* α-cristobalite SiO2(101) with 4.9 single silanols per nm², reaction Si-O-H* + HfCl4 → Si-O-HfCl3* + HCl (next cycle's ligand exchange; following O-H* + SiCl4 → O-SiCl3* + HCl and then O-SiCl3* + H2O → O-SiCl2(OH)* + HCl and then O-SiCl2(OH)* + H2O → O-SiCl(OH)2* + HCl and then O-SiCl(OH)2* + H2O → O-Si(OH)3* + HCl; the grafted Si is bonded to one O of the surface), 1.63 nm² cell: r2SCAN+rVV10 (remark: not checked against measurements) ΔE_ads before reaction (negative if bound) -1.50 eV, energy of the separated products relative to the separated reactants -0.56 eV, product-complex energy relative to the separated reactants (products adsorbed, not yet desorbed) -0.93 eV, energy needed to release the adsorbed product into the gas phase 0.38 eV
* clean Si0.5Ge0.5(001)-(2×1) strained to Si (−2.0%), reaction PH3(g) → PH2* + H* (dissociative adsorption) at the two atoms of one dimer (bare Si and bare Si), cell cross-section 2.36 nm² parallel to the surface: HSE06-D3(BJ)//r2SCAN+rVV10 (remark: not checked against measurements; one random arrangement of the alloy) ΔE_ads before reaction (negative if bound) -1.50 eV, E_rxn (product vs. separated reactants) -2.33 eV
* otherwise hydrogen-terminated Si(110) surface, reaction SbH3(g) → SbH2* + H* (dissociative adsorption) at two bonded surface atoms (bare Si and bare Si), cell cross-section 1.25 nm² parallel to the surface: RPBE//r2SCAN+rVV10 (remark: not checked against measurements) ΔE_ads before reaction (negative if bound) 0.01 eV, E_rxn (product vs. separated reactants) -2.01 eV
* Ge(111), with one H on each top Ge atom, reaction Ge-H* + HfCl4 → Ge-HfCl3* + HCl (ligand exchange on a hydrogen-ended surface), 1.25 nm² cell: r2SCAN+rVV10 (remark: not checked against measurements) ΔE_ads before reaction (negative if bound) -0.42 eV, energy of the separated products relative to the separated reactants 1.22 eV, product-complex energy relative to the separated reactants (products adsorbed, not yet desorbed) 0.99 eV, energy needed to release the adsorbed product into the gas phase 0.24 eV